Within rVV10, PtPdSe4 (P21/c) ((001) plane strained biaxially by +4.5%, remaining dimensions unchanged) is found to have an E_strained − E_unstrained of 48.66 meV per atom and an average of the two in-plane principal stresses (tension taken as positive) of 6.747 GPa.